First-principles data

Q: What does DFT-r2SCAN give for Na3PdIn3O8 (space group C2/m)?
A: The net spin moment is 0.00 Bohr magnetons per atom.

Task: estimate the r2SCAN+rVV10 result for Sc3Bi2Te (space group C2/m).
Answer: net spin moment 0.00 Bohr magnetons per atom